BaBiSb [P21/m] by r²SCAN -> −ε_1/ε_2 at 1550 nm 0.00, reflectance at 1550 nm 49 %, difference in reflectivity between polarization directions at a wavelength of 1550 nm 10 points